CoPt, (10-10) film, about 9 Å thick, with Ni for the outermost Pt by HSE -> WF 4.84 eV